Simulation summary

LDA predicts that Ti$_{2}$NbMn$_{3}$ in No. 123 ([001] axis strained uniaxially by -2.25%) has a volume of 12.6 Å³ per atom.
LDA predicts that PtNb$_{2}$Se$_{6}$ in No. 12 (external pressure of 2 GPa) has a density of states within about 0.2 eV of the Fermi level of 0.205 states/eV per atom.
r²SCAN gives post-aragonite CaCO$_{3}$ (external pressure of 6 GPa) a longest distance from C to its first shell of neighbours of 1.297 Å and a change in volume of -6.693 %.
PBEsol gives Ge$_{2}$Si$_{2}$C in No. 44 a volume of 16.8 Å³ per atom.
r²SCAN predicts that ordered Hg$_{0.4}$Cd$_{0.6}$Te in No. 160 ((11$\bar{2}$0) biaxial strain, ε = -1%) has an energy relative to the unstrained cell of 1.595 meV/atom and a mean in-plane stress, positive in tension of -0.654 GPa.
r²SCAN predicts that Cu$_{6}$S$_{5}$Se in No. 21 has a formation energy of -0.28 eV per atom.
PET-OMat-S (machine-learned potential) predicts that Sc$_{3}$Cd$_{2}$In in No. 123 has a lowest optical phonon at the zone centre (negative if imaginary) of 79.91 cm⁻¹.
r²SCAN predicts that ordered Ga$_{0.2}$Al$_{0.8}$P$_{0.2}$As$_{0.8}$ in No. 160 has a volume of 22.3 Å³ per atom.